Simulation summary

BN (boron nitride), struck B lattice atom, hexagonal BN structure, bonded to 3 N, 192-atom cell at 0 K, at r2SCAN+rVV10's lattice, kicked about 3° off [-1010], 3° from pointing at a bonded neighbour, on a line that passes 0.1 Å from the N atom 1.4 Å ahead, one trajectory after a recoil of 39.1 eV
functional: RPBE on r2SCAN geometries
remark: not checked against measurements
trajectory's peak potential energy above that of the defect-free crystal: 28.76 eV

amorphous Ga-Zn oxide (Ga:Zn = 1:2), O atom (neighbours Zn at 1.89 Å (which has 4 O), Zn at 1.91 Å (4 O), Zn at 2.00 Å (3 O), Zn at 2.04 Å (4 O); 3.69 Å from the defect) at an O vacancy holding one H (charge -1; as H on metal; the missing O was bonded to 1 Ga and 3 Zn; nearest metals Ga at 1.8 Å, Zn at 2.1 Å, Zn at 2.2 Å, Zn at 2.8 Å and Zn at 3.2 Å)
functional: r2SCAN
remark: not checked against measurements; a learned potential made the glass; metals trap two of the electrons, and in HSE06 such forms are almost never as stable as charge +1; without the cell's charged background, about 0.2 eV higher per unit of positive charge; with the core hole its sign may differ
initial-state O 1s core-level binding energy shift relative to the O average in the defect-free film: -0.05 eV
O 1s binding energy shift in the initial-state approximation, relative to the same atom without the defect: 0.83 eV

α-AlF3 [R-3c], O on F's site, with the pure elements as reservoirs
functional: HSE06
remark: not checked against measurements
defect formation energy ΔH_D,q (q = +2, E_F = E_V): 1.75 eV

amorphous Ga-Zn-O with Ga:Zn = 1:1, Ga atom (neighbours O at 1.81, 1.89 and 1.90 Å; H at 1.62 Å; nearest metal Zn at 3.05 Å; 1.62 Å from the defect) at an O vacancy holding one H (charge +1; as H on metal; the missing O was bonded to 2 Ga and 1 Zn; nearest metals Ga at 1.8 Å, Zn at 2.1 Å, Ga at 2.8 Å, Zn at 2.9 Å and Ga at 3.2 Å)
functional: HSE06 ΔSCF on r2SCAN geometries
remark: not checked against measurements; a learned potential made the glass; without the cell's charged background, about 0.2 eV higher per unit of positive charge
ΔBE(Ga 2p) relative to the Ga mean in the defect-free film: 0.40 eV

monoclinic ZrO2 [P21/c], Ti on Zr's site next to Y on Zr's site, charge 0, spin 1/2, about C1 symmetry, nucleus: Y with 7 O at 2.16 to 2.47 Å, part of the defect, 4.61 Å from the atom with the most spin
functional: HSE06
remark: a lower, rearranged state exists
Voronoi atomic spin population ρ: 0.004 electrons
s contribution to the site's PAW-sphere spin magnetisation: 0.001 electrons
integrated p spin density inside the atomic PAW sphere: 0.004 electrons
d contribution to the site's PAW-sphere spin magnetisation: 0.002 electrons
N_f↑ − N_f↓ in the atom's PAW sphere: 0.001 electrons

gas-phase protolysis Sc(Me-amd)Cp2 + HCl → ScCp2Cl + HMe-amd, HMe-amd: N,N'-dimethylacetamidine, Me-amd: N,N'-dimethylacetamidinate
functional: ωB97X-D3(BJ)
S(TS) − ΣS(isolated starting reactants) at 298 K and 1 bar for step 2 of 2 on the singlet path: -186.1 J/(mol K)
ZPE contribution to ΔH‡ referenced to infinitely separated reactants (singlet channel, step 2 of 2): 19.2 kJ/mol

BaTiO₃ (barium titanium oxide) [#99], cleavage along the (110) plane, tetragonal perovskite structure, a cut that shares one atomic plane's atoms between the two sides, with O outermost on both sides
functional: r2SCAN
remark: not checked against measurements; in r2SCAN the structure is unstable, or nearly so, even before it's strained; this cut was chosen for its relaxed work, and a flat one may break fewer bonds
rigid W_sep (both faces together, unrelaxed): 4.36 J/m^2
σ_max of the rigid traction–separation curve: 28.9 GPa
opening displacement at peak traction: 0.55 Å
rigid separation energy per cut bond: 1.05 eV

diamond (carbon), N_C–S_C, charge 0, spin 1/2, about Cs symmetry, nucleus: C with 4 C at 1.51 to 1.55 Å, 3.95 Å from the atom with the most spin
functional: HSE06
remark: this charge is never the stable one
smallest-magnitude principal value of the ¹³C hyperfine tensor: 35.1 MHz
middle principal component of the carbon-13 HFC tensor (ordered by magnitude): 35.2 MHz
principal ¹³C hyperfine coupling constant of largest magnitude: 38.6 MHz
core polarisation term of the ¹³C isotropic HFCC: -0.51 MHz

α-quartz silicon dioxide [#154], Zr_Si–v_Si, in its lowest form at each charge
functional: DD-r2SCAN
remark: not checked against measurements
acceptor ionization energy (-1/0): 3.86 eV

the reaction Al(C2H5)3* → Al(C2H5)2* + C2H5* on Al/Sc-terminated Al3Sc(111) precovered with 2.5 acac per nm², 2.03 nm² cell, acac: acetylacetonate
functional: optB88-vdW//rev-vdW-DF2
remark: the same calculation in rev-vdW-DF2 missed its lab check on clean surfaces' barriers; the layer rearranges into a higher form than its reference, and a lower one may exist; the clean surface's cell may differ in width
ΔΔE_TS (covered − clean, each vs. gas phase): 0.48 eV

wurtzite gallium(III) nitride [#186], Taᵢ, net spin 1 μB at charge +4 and 0 μB at charge +3, in a metastable form at charge +3
functional: HSE06
remark: the same atoms are lower as another defect
transition level ε(+3/+4) measured from the VBM: 1.32 eV
transition level ε(+3/+4) measured down from the CBM: 1.90 eV

an extra B atom in amorphous W2N, mean over cells, no tunneling
functional: r2SCAN + harmonic transition-state theory
remark: not checked against measurements; the glass itself settled at a site, which makes this unsure; a most stable site has a host atom moved to another place, and a lower one may have been missed; a cell of the glass isn't fully settled; the settled glass's own saddles weren't calculated, which makes the barrier unsure; for H in metallic glasses such barriers are mostly above the measured ones; a learned potential made the glass; may be off by several orders of magnitude
log10 of the diffusion coefficient in m²/s at 25 °C: -59.0
log10 of the diffusion coefficient in m²/s at 100 °C: -48.5
log10 of the diffusion coefficient in m²/s at 400 °C: -29.8

Mo₂C (dimolybdenum carbide) [#60], S at a vacancy trap on the C sublattice
functional: r2SCAN
remark: not checked against measurements; the lowest interstitial has a host atom off its site, which may take a high barrier to reach; in the undisturbed crystal it would dissolve less, bind to vacancies more strongly and perhaps move faster
log10 of the vacancy-to-host-atom ratio at which half of the sulfur is trapped at 100 °C: -27.6
log10 of the vacancy-to-host-atom ratio at which half of the sulfur is trapped at 400 °C: -15.2
log10 of the vacancy-to-host-atom ratio at which half of the sulfur is trapped at 800 °C: -9.4

NiAl₃ (nickel trialuminide) [#62], cementite-type structure, axes c < a < b, in shear on (010) along [001], other stresses relaxed
functional: PBEsol
remark: not checked against measurements
shear strain (engineering) at peak stress: 17.5 %

hexagonal La2O3 [P-3m1], Ge on La's site, net spin 0 μB at charge +1 and 1 μB at charge 0
functional: HSE06
remark: one charge is never the lowest (negative U); the host also self-traps holes; such energies were too low in their lab check
vertical photoluminescence energy for hole capture at charge 0: 2.02 eV

CH2OH adsorbed on Mo(321) precovered with 1.8 acac per nm², 1.67 nm² cell, acac: acetylacetonate
functional: optB88-vdW//rev-vdW-DF2
remark: the same calculation in rev-vdW-DF2 missed its lab check on clean surfaces; the layer has a lower arrangement that the search missed; the clean surface's cell may differ in width
change in adsorption energy relative to the clean surface (positive = weaker binding): 0.06 eV

transition state of the gas-phase abstraction Ru(acac)2(CO)2 + CH3 → Ru(CH3C(O)CHC(CH2)O)(acac)(CO)2 + CH4, doublet path; acac: acetylacetonate
functional: ωB97X-D3(BJ)
r(C–H) for the bond being broken: 1.30 Å
bond order (Mayer) of the C–H bond undergoing cleavage: 0.56
length of the developing carbon–hydrogen bond: 1.40 Å
Mayer bond order between the bond-forming C and H atoms: 0.49

bare Pt(111) surface, surface Pt atom (bonded to 9 Pt, and to In of the adsorbate; level with the adsorbate-free surface's top heavy atom; one of 3 alike) beside reacted InMe3 (split into CH3In (on Pt) and 2 × CH3 (on Pt)), coverage 0.94 per nm²
functional: PBEsol ΔSCF on r2SCAN+rVV10 geometries
remark: its lab check passed, but had no case like this; other products may be lower
binding energy of the Pt 4f7/2 photoemission line (zero at the Fermi level, calibrated using one measured line): 70.97 eV
ΔE_B(Pt 4f7/2) relative to the substrate line: -0.09 eV

amorphous Ga-Zn-O with Ga:Zn = 2:1, O atom (neighbours Ga at 1.84 Å (which has 4 O), Ga at 1.89 Å (3 O), Zn at 2.05 Å (4 O); 2.44 Å from the defect) at an O vacancy (charge 0; the missing O was bonded to 2 Ga and 1 Zn; nearest metals Ga at 1.4 Å, Ga at 1.7 Å, Zn at 2.1 Å, Ga at 3.5 Å and Ga at 3.8 Å)
functional: r2SCAN
remark: such values missed their lab check; a learned potential made the glass
¹⁷O NMR quadrupolar coupling parameter C_Q: -5.84 MHz
quadrupole asymmetry parameter η: 0.63

HCOOH* → HCOO* + H* on Cp-precovered Ir(111) (1.9 Cp/nm²), 1.61 nm² cell
functional: optB88-vdW//rev-vdW-DF2
remark: not checked against measurements; the layer has a lower arrangement that the search missed
reaction energy for separately adsorbed reactants and products: -0.76 eV

β-ZrF₄ (1̄11) surface, ligand transfer F* + SiCl3(CH3) → Cl* + SiFCl2(CH3), which hands Cl to a top Zr atom (originally bonded to 6 F), 1.80 nm² cell
functional: r2SCAN+rVV10
Bader charge of the reacting Zr atom at the transition state: 2.86 e
Bader charge of the reacting F atom at the transition state: -0.80 e
Bader charge of the reacting Si atom at the transition state: 2.99 e
Bader charge of the reacting Cl atom at the transition state: -0.69 e

cubic-phase TaN (100) surface, bare before adsorption, with 15.6 × 10¹⁴ H atoms/cm² adsorbed, removal of one surface atom as NH3(g), 0.77 nm² cell
functional: rev-vdW-DF2//r2SCAN+rVV10
remark: not checked against measurements; a rebuilt layer, which a real surface needn't reach; an upper bound; r2SCAN+rVV10's magnetism here may be an artefact; the slab may be too thin; the starting surface has a lower form
lowest-energy removal cost among the sites examined, any ligands taken off the surface: 5.43 eV

gas-phase dissociation Ti(OMe)4(OMe2) → Ti(OMe)3(OMe2) + OCH3
functional: ωB97M-V//ωB97X-D3(BJ)
remark: not checked against measurements
energy required to break the bond at T = 0 K: 3.75 eV

hydroxylated monoclinic HfO2(-111), with 2.3 terminal OH and 2.3 bridging OH per nm², reaction O-H* + ZrCl4 → O-ZrCl3* + HCl (first ligand exchange), 1.31 nm² cell
functional: transition-state theory on RPBE//r2SCAN+rVV10
remark: r2SCAN+rVV10 missed its lab check on barriers; a lower path may exist; other bonds change too
common logarithm of the rate constant in s⁻¹ for the adsorbed reactant to cross the barrier at 100 °C: 3.5
common logarithm of the rate constant in s⁻¹ for the adsorbed reactant to cross the barrier at 200 °C: 5.5
common logarithm of the rate constant in s⁻¹ for the adsorbed reactant to cross the barrier at 300 °C: 6.8
common logarithm of the rate constant in s⁻¹ for the adsorbed reactant to cross the barrier at 400 °C: 7.7

glassy Ta₂O₅, one Ne atom, at one cell's bottleneck, in a ring of 5 Ta and 5 O atoms, centred 1.49 Å from the nearest atom of the undisturbed glass, closest contact Ne to O 2.24 Å
functional: rev-vdW-DF2 on r2SCAN+rVV10 geometries
remark: not checked against measurements; a learned potential made the glass; bonds of the glass change; the barrier is only a lower bound for its path; the top is approximate, as no saddle converged
permeation barrier (highest point on the lowest-barrier path through the glass, relative to the free gas): 1.79 eV
E_a for diffusion (highest transition state on the easiest route through the glass vs. the most stable site): 1.93 eV

H/Si₀.₅Ge₀.₅(100)-(2×1) with 1 H on every dimer atom, reaction Si-H* + SiCl4 → Si-SiCl3* + HCl (ligand exchange on a hydrogen-ended surface), 1.22 nm² cell
functional: transition-state theory on rev-vdW-DF2//r2SCAN+rVV10
remark: not checked against measurements; one random arrangement of the alloy
common logarithm of the rate constant in s⁻¹ for the adsorbed reactant to cross the barrier at 300 °C: -2.4
common logarithm of the rate constant in s⁻¹ for the adsorbed reactant to cross the barrier at 400 °C: -0.2

amorphous Al₂O₃ film on amorphous SiO₂, O atom (bonded to 3 Al at 1.71 to 1.84 Å; 2.3 Å from the defect's centre; 2.8 Å into the amorphous Al2O3 from the interface) at an O vacancy (charge +2; 2.6 Å into the amorphous Al2O3 from the interface) in a stack
functional: HSE06 ΔSCF
remark: atoms' shifts narrowly missed their lab check; one small model of the interface; not converged with the cell's size
ΔE_B(O 1s) relative to the same atom in the defect-free system: 2.38 eV

amorphous In-Ga-O with In:Ga = 1:1, In atom (bonded to 6 O; 3.67 Å from the defect) at an O vacancy (charge +2; the missing O was bonded to 4 In; nearest metals In at 2.1 Å, In at 2.2 Å, In at 2.2 Å, In at 2.2 Å and Ga at 3.4 Å)
functional: r2SCAN
remark: not checked against measurements; a learned potential made the glass; without the cell's charged background, about 0.2 eV higher per unit of positive charge; with the core hole its sign may differ
initial-state In 1s core-level binding energy shift relative to the In average in the defect-free film: -0.43 eV
In 1s binding energy shift in the initial-state approximation, relative to the same atom without the defect: 0.18 eV

Si_Hf near the o-phase Hf₀.₅Zr₀.₅O₂(100)/amorphous SiO₂ heterointerface, 0.1 Å into the amorphous SiO2 from interface 1, at a site bonded to 6 O, Fermi level at the VBM of orthorhombic Hf0.5Zr0.5O2, against Si and hcp Hf
functional: HSE06
remark: one site in one model; includes a wider rearrangement of the stack; not converged with the cell's size; a hybrid's energy for a metal is a doubtful reference; not checked against measurements
formation energy of the defect with charge q = 0: 2.64 eV
formation energy of the defect with charge q = -1: 8.14 eV
formation energy of the defect with charge q = -2: 12.73 eV

bulk LaCl3 [P63/m], etch reaction LaCl3(s) + PEt3(g) → LaCl3(PEt3)(g)
functional: rev-vdW-DF2//r2SCAN+rVV10
remark: only r2SCAN+rVV10 has a lab check's verdict
overall reaction energy per removed atom: 1.91 eV

glassy GeS₂, one Xe atom, at one cell's bottleneck, centred 2.59 Å from the nearest atom of the undisturbed glass, closest contact Xe to S 3.30 Å
functional: transition-state theory on r2SCAN+rVV10
remark: not checked against measurements; a learned potential made the glass; the top is approximate, as no saddle converged; uncertain by an order of magnitude or more; a real film may be far more permeable
decimal logarithm of the permeability P (mol m⁻¹ s⁻¹ Pa⁻¹) of that simulation cell in the dilute-gas limit at 25 °C: -28.4
decimal logarithm of the permeability P (mol m⁻¹ s⁻¹ Pa⁻¹) of that simulation cell in the dilute-gas limit at 200 °C: -23.2
decimal logarithm of the permeability P (mol m⁻¹ s⁻¹ Pa⁻¹) of that simulation cell in the dilute-gas limit at 400 °C: -20.5

2H-MoS2 [P63/mmc], O on S's site, 2H polytype, at the measured lattice, charge 0, C3v symmetry, local vibrational mode: the highest of 3
functional: r2SCAN
isotopic shift in harmonic frequency when the defect's ¹⁶O is replaced by ¹⁸O: -26.0 cm^-1